Simulation summary

HgZn3STe3 (P3m1, no. 156); Stillinger-Weber (force field); elastic constant C44: 20.36 GPa; Poisson's ratio from the Hill-averaged bulk and shear moduli: 0.345; polycrystalline longitudinal elastic wave velocity v_l: 3.865 km s⁻¹; transverse elastic wave velocity in the polycrystal: 1.881 km s⁻¹; Debye temperature (elastic): 209.5 K
CdZn5S3Te3 (P3m1, no. 156); DFT-PBEsol; elastic constant C44: 18.72 GPa; Poisson's ratio from the Hill-averaged bulk and shear moduli: 0.322; polycrystalline longitudinal elastic wave velocity v_l: 4.074 km s⁻¹; transverse elastic wave velocity in the polycrystal: 2.086 km s⁻¹; Debye temperature (elastic): 240.1 K
Au4TeSe5 (I4/m, no. 87); SevenNet-l3i5 (machine-learned potential); elastic constant C44: 11.84 GPa; Poisson's ratio from the Hill-averaged bulk and shear moduli: 0.372; polycrystalline longitudinal elastic wave velocity v_l: 2.737 km s⁻¹; transverse elastic wave velocity in the polycrystal: 1.237 km s⁻¹; Debye temperature (elastic): 145.7 K
W3MoC4 (P-6m2, no. 187); PET-OMat-S (machine-learned potential); elastic constant C44: 240.6 GPa; Poisson's ratio from the Hill-averaged bulk and shear moduli: 0.219; polycrystalline longitudinal elastic wave velocity v_l: 7.193 km s⁻¹; transverse elastic wave velocity in the polycrystal: 4.316 km s⁻¹; Debye temperature (elastic): 648.5 K